Calculated properties

formula  symmetry  method  theoretical bandgap [eV]
K₂H(CN)  R3m, no. 160  HSE06  4.68
ordered Mg₀.₂Hg₀.₈Se₀.₁S₀.₉  P1, no. 1  r2SCAN+rVV10  0.54
ordered SbTe₀.₅Se₂.₅  Cmcm, no. 63  HSE06  0.00
ordered Ba₀.₂Sr₀.₈Te  I4/mmm, no. 139  HSE06  2.33